Simulation summary

Q: What does PBEsol give for WPO5 (P4/nmm)?
A: The formation enthalpy is -2.2 eV/atom.

Q: What does LDA give for an ultrathin sheet of SnSSe (Cm, No. 8) (1 ML) (remark: doubtful: it includes the strain energy of another functional's geometry)?
A: The formation enthalpy is -0.4 eV/atom.

Task: estimate the PBE result for In4Ga2Al2Sb5As3 (Pm, No. 6) (remark: doubtful: it includes the strain energy of another functional's geometry).
Answer: formation enthalpy -0.2 eV/atom

Q: What does PBE give for HfTiC (Cmmm, No. 65)?
A: The formation enthalpy is -0.7 eV/atom.